Computed values

Ni<sub>5</sub>Fe<sub>4</sub>Mn in P2/m, no. 10 by DFT-PBEsol -> cell volume per atom 10.7 Å3/atom
TaMoSe2Te2 in P3m1 by r2SCAN+D3(BJ) -> cell volume per atom 23.8 Å3/atom